compound & space group & case & functional & remark & result \\
\hline
oxygen–neon neutral-atom pair in isolation & - & most stable electronic state found, E = 0 for the dissociated atoms & scalar-relativistic Hartree-Fock & not checked against measurements & interaction energy (0.07 Å apart) 10412.8 eV; interaction energy (0.1 Å apart) 6190.0 eV; interaction energy (0.125 Å apart) 4338.3 eV; interaction energy (0.15 Å apart) 3189.4 eV; interaction energy (0.2 Å apart) 1921.7 eV; interaction energy (0.25 Å apart) 1264.3 eV \\
hexagonal Ga4YLi & #187 & r²SCAN geometry & r²SCAN + Boltzmann transport with a constant relaxation time & this method missed its lab check on Hall coefficients for a constant mean free path; the mean Hall coefficient's sign depends on the scattering that is assumed & ordinary weak-field Hall coefficient at 295 K (negative if electron-like) (field along a) 0.800 ×10⁻¹⁰ m³/C; ordinary weak-field Hall coefficient at 295 K (negative if electron-like) (field along c) 86.4 ×10⁻¹⁰ m³/C; ordinary weak-field Hall coefficient at 295 K (negative if electron-like) (averaged over directions) 29.3 ×10⁻¹⁰ m³/C \\